DFT results

[B3LYP-D4/C-PCM] TS1 (aqueous In–P cleavage by OH⁻, In(OH)2(H2O)-PH2 cluster model of InP), no further explicit waters, etchant at 1 mol/L, hydrolysis; at this point: In-O forms and In-P breaks: In–P(leaving group) distance = 3.613 Å, unsigned wavenumber of the imaginary mode = 82 cm-1, length of the forming In–O bond = 2.236 Å, ∠(forming bond, bond to LG) = 59 degrees